adsorbed cyclo-C(C)CCHCHCH on the (111) surface of iridium | rev-vdW-DF2 | shortest bond from adsorbate C to surface Ir: 2.00 Å | longest C-C bond length within the adsorbate: 1.48 Å | C-H bond length within the adsorbate: 1.09 Å